Calculated properties

formula	space group	method	result
BiCu<sub>6</sub>SbTe<sub>8</sub>	Amm2	MACE-MPA-0 (machine-learned potential)	isotropic aggregate V<sub>S</sub> 1.255 km s⁻¹; Debye temperature from elastic wave velocities 137.3 K
HfZrAu2	P4mm	DFT (r2SCAN)	lattice parameter a 3.515 Å; unit-cell parameter c 6.347 Å; crystallographic density D<sub>x</sub> 14.06 g/cm³; average nearest-neighbor distance 2.861 Å; mean Au–neighbor distance (14 nearest neighbors) 3.121 Å